Calculations on YScCu2Ga2 (P-3m1) with PET-OMAD-S (machine-learned potential) yield a lowest zone-centre optic mode frequency (negative when imaginary) of 63.45 1/cm.
Calculations on MgPb3Sn2Te6 (C2/m) with GGA-PBEsol yield a calculated direct gap E$_g$,dir of 0.497 eV.